Zn2Pb3Te5 (space group R-3m, #166)
functional: PET-MAD-S 1.6 (machine-learned potential)
K_0: 45 GPa

PbMoO4 (lead molybdate) (space group I4_1/a, #88), at 16 GPa
functional: PET-MAD-S 1.6 (machine-learned potential)
K_0: 137 GPa
measured: PbMoO4 (I41/a) at ambient pressure: bulk modulus 70.71 GPa (298 K, adiabatic, Hill average from single-crystal elastic constants, ultrasonic pulse)

HgLiRbTe2 (space group I-4m2, #119), on the lattice of CsLiHgTe2
functional: LDA
K_0: 19 GPa

Cd6SSe2Te3 (space group Pmm2)
functional: PET-OMAD-S (machine-learned potential)
K_0: 46 GPa

Cu2AlBSe4 (space group I-4)
functional: GGA-PBEsol
K_0: 85 GPa

Al3In2BN6 (space group R3, #146)
functional: PET-OMat-S (machine-learned potential)
K_0: 149 GPa

AlCa2Ba (space group Cmcm, #63)
functional: HSE06
K_0: 20 GPa

Cd5MnPt6 (space group Immm)
functional: r²SCAN
K_0: 160 GPa

MnIr4Ge6 (space group I-42m), on the lattice of MnCo4Ge6
functional: r²SCAN
K_0: 367 GPa

Cu3TeS3F (space group R3m)
functional: GGA-PBEsol
K_0: 72 GPa

MgTlSbBr6 (space group P-31c, #163)
functional: PET-OMat-S (machine-learned potential)
K_0: 14 GPa

AlPd3PtIr3 (space group C2/c, #15)
functional: PET-OMat-S (machine-learned potential)
K_0: 232 GPa

half-Heusler TiNiPb (space group F-43m)
functional: PET-OMat-S+D3(BJ) (machine-learned potential)
K_0: 123 GPa

BiInKH (space group P3m1, #156)
functional: vdW-DF2
K_0: 17 GPa

Cu4FeRu (space group Pmmm, #47)
functional: SevenNet-0 (machine-learned potential)
K_0: 143 GPa

Hg2ZnMgSeTe3 (space group Aem2, #39)
functional: PET-OMat-S (machine-learned potential)
K_0: 37 GPa

ZnPd6Ta (space group P4/mmm, #123)
functional: GGA-PBEsol
K_0: 203 GPa

NiSe2 (nickel diselenide) (space group P-3m1, #164)
functional: r2SCAN+D3(BJ)
K_0: 63 GPa

CoIr2Ta (space group Amm2, #38), on the lattice of MoIr2Co
functional: MACE-MPA-0 (machine-learned potential)
K_0: 398 GPa

C6H9AlF3NO (space group P21/c)
functional: r2SCAN+D3(BJ)
K_0: 13 GPa

Ni12Pd3Fe (space group P4/mmm, #123)
functional: EAM (force field)
K_0: 158 GPa

Al5NiCoTa (space group Pmm2, #25)
functional: GGA-PBEsol
K_0: 148 GPa

In2Cu2Pd (space group R-3m, #166)
functional: PET-OMat-S (machine-learned potential)
K_0: 99 GPa

Fe3PdNi12 (space group P4/mmm)
functional: GGA-PBEsol
K_0: 223 GPa